DFT results

| formula | system | theory | remark | binding energy of the Rh 3d5/2 photoemission line (zero at the Fermi level, calibrated using one measured line) [eV] | ΔEB(Rh 3d5/2) relative to the substrate line [eV] | initial-state Rh 3d5/2 chemical shift referenced to the substrate signal [eV] | relaxation contribution to the Rh 3d5/2 chemical shift with respect to the substrate peak [eV] |
|---|---|---|---|---|---|---|---|
| clean Rh(111) | surface Rh atom (bonded to 9 Rh, and to C and Co of the adsorbate; 0.2 Å above the adsorbate-free surface's top heavy atom; one of 2 alike) beside reacted Co(CO)3(NO) (split into C2CoNO3 (on Rh) and CO (on Rh)), θ = 1.01 nm⁻² | r2SCAN ΔSCF on r2SCAN+rVV10 geometries | its lab check passed, but had no case like this; other products may be lower | 307.39 | 0.17 | -0.10 | 0.27 |